Calculations on CaZn2As2 [P-3m1] with r²SCAN+rVV10 yield an elongation of the equilibrium morphology of 1, a flatness of the Wulff construction of 1.03, a relative area of the most exposed facet family in the Wulff construction of 84 %, an area-weighted mean surface energy from the Wulff construction of 0.63 J/m², a formation energy at a particle size of 5 nm of -0.687 eV atom⁻¹ and an ECS sphericity of 0.84.